According to r2SCAN, Ba3ZnRu2O9 in P-3m1 (at 300 K) has a phonon frequency below which 50% of the heat is carried for a grain size of 100 nm of 85 cm-1 and a phonon frequency below which 90% of the heat is carried for a grain size of 100 nm of 258 cm-1.

According to r2SCAN+rVV10, CdMgSe2 in Cm (calculated at 300 K) has a phonon frequency below which 50% of the heat is carried for a grain size of 100 nm of 42 cm-1 and a phonon frequency below which 90% of the heat is carried for a grain size of 100 nm of 105 cm-1.

According to r2SCAN, Mg3TeO6 (magnesium orthotellurate) in R3 (calculated at 600 K) has a phonon frequency below which 50% of the heat is carried for a grain size of 100 nm of 104 cm-1 and a phonon frequency below which 90% of the heat is carried for a grain size of 100 nm of 274 cm-1.

At the r2SCAN+U level, GdFeO3-type TiSmO3 (calculated at 300 K) shows a phonon frequency below which 50% of the heat is carried for a grain size of 100 nm of 76 cm-1 and a phonon frequency below which 90% of the heat is carried for a grain size of 100 nm of 324 cm-1.

According to r2SCAN+rVV10, Ga2Te3 (digallium tritelluride) in I41md (calculated at 300 K) has a phonon frequency below which 50% of the heat is carried for a grain size of 100 nm of 40 cm-1 and a phonon frequency below which 90% of the heat is carried for a grain size of 100 nm of 107 cm-1.

At the r2SCAN+U level, BaNiP2O8 in P-3 (calculated at 600 K) shows a phonon frequency below which 50% of the heat is carried for a grain size of 100 nm of 98 cm-1 and a phonon frequency below which 90% of the heat is carried for a grain size of 100 nm of 427 cm-1.

According to r2SCAN, Hf3Ba4O10 in I4/mmm (calculated at 600 K) has a phonon frequency below which 50% of the heat is carried for a grain size of 100 nm of 94 cm-1 and a phonon frequency below which 90% of the heat is carried for a grain size of 100 nm of 324 cm-1.

At the r2SCAN+rVV10 level, Al2SrSe4 in Cccm (calculated at 300 K) shows a phonon frequency below which 50% of the heat is carried for a grain size of 100 nm of 59 cm-1 and a phonon frequency below which 90% of the heat is carried for a grain size of 100 nm of 187 cm-1.

According to r2SCAN, BiInO3 (bismuth indate) in R3c (calculated at 300 K) has a phonon frequency below which 50% of the heat is carried for a grain size of 100 nm of 53 cm-1 and a phonon frequency below which 90% of the heat is carried for a grain size of 100 nm of 178 cm-1.

According to r2SCAN+rVV10, K3SbS4 (potassium thioantimonate) in Cmc21 (calculated at 300 K) has a phonon frequency below which 50% of the heat is carried for a grain size of 100 nm of 50 cm-1 and a phonon frequency below which 90% of the heat is carried for a grain size of 100 nm of 143 cm-1.

At the r2SCAN level, Ga2GeO4 in Ama2 (calculated at 300 K) shows a phonon frequency below which 50% of the heat is carried for a grain size of 100 nm of 56 cm-1 and a phonon frequency below which 90% of the heat is carried for a grain size of 100 nm of 165 cm-1.

According to r2SCAN+U, VLiPO4 in Cmcm (calculated at 300 K) has a phonon frequency below which 50% of the heat is carried for a grain size of 100 nm of 125 cm-1 and a phonon frequency below which 90% of the heat is carried for a grain size of 100 nm of 233 cm-1.